Simulation summary

Crystal; Case; Theory; Remark; Result
an O vacancy with added N near the interface of amorphous Al2O3 on bixbyite In2O3(001); 5.2 Å into the amorphous Al2O3 from interface 1; HISS; "one site in one model; shallow levels aren't counted; the passivant doesn't stay bonded at the defect; includes a wider rearrangement of the stack"; "stable charge state with the Fermi level at the valence band maximum of bixbyite In2O3 4 e; ground-state defect charge q for ε_F at the conduction-band minimum of In2O3 (bixbyite) -1 e"
gaseous TiCl2(OiPr)2; -; PBE0-D3(BJ); -; "Ti-Cl bond length (central atom to ligand) 2.219 angstrom; d_min(Ti-O), central atom to ligand 1.734 angstrom; d_max(Ti-O), center to ligand 1.748 angstrom; intrinsic atomic orbital partial charge on the central titanium 1.34 e; Bader charge of the central Ti atom 2.21 e"
monoclinic (P21/c) Hf0.5Zr0.5O2 with Ti on 6.25% of the cation sites; clamped to the polar phase's (111) plane at +1% biaxial strain, in its own lowest orientation, one quasi-random Hf15Zr15Ti2O64 cell; r2SCAN+rVV10; -; "crystal volume per cation-sublattice site 32.80 Å³; average biaxial film stress σ_f (compressive negative) -5.1 GPa"
amorphous Si3N4 surface terminated with 4.3 NH2 and 4.3 NH per nm²; etch step (*N)3Si(NH2) + HF(g) → (*N)3SiF + NH3(g) (HF replacing NH2), reaction site: Si, initial bonds to N: 1.72, 1.75, 1.77 and 1.77 Å, bond broken: 1.72 Å, cell area: 1.16 nm²; HSE06-D3(BJ)//r2SCAN+rVV10 with a CCSD(T) cluster correction; "not checked against measurements; one patch of a glass that a learned potential made; one site of one small amorphous model; the surface is metastable, as it has a lower form"; adsorption energy E_ads before reaction (negative = exothermic) -0.83 eV